Computed values

LAK on r2SCAN geometries gives a Zn atom (bonded to 4 O; 2.85 Å from the defect) at an O vacancy (charge 0; the missing O was bonded to 2 Ga and 1 Zn; nearest metals Ga at 1.4 Å, Ga at 1.5 Å, Zn at 2.8 Å, In at 2.9 Å and In at 3.4 Å) in InGaZnO$_{4}$ in the amorphous state (remark: such values missed their lab check; a learned potential made the glass; includes a lasting rearrangement of the glass) a ⁶⁷Zn NMR quadrupolar coupling parameter C_Q of 16.2 MHz.